First-principles data

Q: What does DFT-PBEsol give for half-Heusler GdPdBi?
A: The heat of formation is -1.0 eV atom⁻¹.

Task: estimate the DFT-PBEsol result for WTiSi₂C₄ [No. 156].
Answer: heat of formation 0.0 eV atom⁻¹